Simulation summary

- isolated Mo adatom on strained Ta(110) (in-plane ε<sub>xx</sub> = ε<sub>yy</sub> = −3%): r2SCAN+rVV10 nearest-neighbor Ta distance at the lowest-energy site 2.47 Å, height above the topmost atom of the clean surface at the most stable adsorption site 1.70 Å, atoms-in-molecules (AIM) charge at the lowest-energy site -0.48 e, Hirshfeld spin moment (absolute value) of the adsorbed atom at its global-minimum adsorption site 0.00 Bohr magnetons